{"compound": "Ho2O2S(01-11) surface", "space_group": "P-3m1", "system": "O-terminated, with Ho beneath", "method": "DFT (r2SCAN)", "outer atoms move out from slab middle (O) [Å]": -0.14}
{"compound": "Tm2Mo3Si4(100) surface", "space_group": "P2_1/c", "system": "Si-terminated, with Tm beneath", "method": "DFT (r2SCAN)", "work function [eV]": 4.29}
{"compound": "Cu2CdGeTeS3", "space_group": "Cm", "system": "S vacancy, site 2a at 0.88 0 0.73, in the growth that favours it most", "method": "r2SCAN with HSE06 band edges", "remark": "further charges may be stable", "formation energy with Fermi level in mid gap [eV]": 1.02}
{"compound": "YCuW2O8", "space_group": "P-1", "system": "interstitial H", "method": "hybrid DFT (HSE06)", "transition level above valence band (+1/0) [eV]": 1.32, "transition level below conduction band (+1/0) [eV]": 1.04, "transition level above valence band (0/-1) [eV]": 1.89, "transition level below conduction band (0/-1) [eV]": 0.47}
{"compound": "Sr2BN2F(100) surface", "space_group": "Pnma", "system": "Sr-terminated, with F beneath, from the bulk band edges", "method": "DFT (r2SCAN)", "electron affinity [eV]": -0.05}
{"compound": "BaTe2F10", "space_group": "C2/c", "system": "F self-interstitial", "method": "r2SCAN+rVV10 with HSE06 band edges", "transition level above valence band (0/-1) [eV]": 3.12, "transition level below conduction band (0/-1) [eV]": 3.44}
{"compound": "Mg6ZrO8", "space_group": "Fm-3m", "system": "O vacancy, site 24e at 0.24 0 0", "method": "r2SCAN with HSE06 band edges", "remark": "The perfect crystal gains by a distortion that a defect or a carrier set off in another calculation, so it is probably unstable at 0 K, and these numbers are for the undistorted form", "transition level above valence band (+2/+1) [eV]": 2.90, "transition level below conduction band (+2/+1) [eV]": 3.31, "transition level above valence band (+1/0) [eV]": 4.09, "transition level below conduction band (+1/0) [eV]": 2.13, "transition level above valence band (0/-1) [eV]": 5.78, "transition level below conduction band (0/-1) [eV]": 0.43}
{"compound": "monoclinic SiAs", "space_group": "C2/m", "system": "C on As's site, site 4i at 0.33 0 0.33, in the growth that favours it most", "method": "r2SCAN+rVV10 with HSE06 band edges", "formation energy with Fermi level in mid gap [eV]": 1.82}